| crystal | space group | system | functional | result | experiment |
|---|---|---|---|---|---|
| beta-quartz silicon(IV) oxide | - | - | PBEsol | lattice constant a 5.086 Å; unit-cell parameter c 5.566 Å; theoretical density 2.400 g/cc; average nearest-neighbor distance 1.617 Å; shortest bond length from O to its first coordination sphere 1.617 Å; longest center-to-vertex distance in the O coordination polyhedron 1.617 Å | a = 5.02, c = 5.48 Å (β-quartz), density 2.52 g/cm³ (high quartz, theoretical density, high-temperature phase) |
| Hf6CoBi2 | P-62m | - | LDA (VWN) | near-Fermi-level density of states (DOS, window half-width ≈ 0.2 eV) 0.669 states/eV per atom | - |
| Mg4Zn3O7 | C2/m | C2/m order with 52% unlike pairs | MACE-MPA-0 (machine-learned potential) | polycrystalline shear modulus in the Voigt-Reuss-Hill approximation 88.00 GPa; Hill Young's modulus EH 223.3 GPa; energy per atom referenced to the Cm atomic arrangement -2.760 meV atom⁻¹ | - |
| ordered Hf0.25Zr0.75O2 | Amm2 | under biaxial strain of +1.5% in the (001) plane | PBE | lattice constant a 3.669 Å; unit-cell parameter b 7.335 Å; unit-cell parameter c 10.48 Å; theoretical density 6.834 g/cc; average nearest-neighbor distance 2.089 Å; shortest bond length from Hf to its first coordination sphere 2.079 Å | - |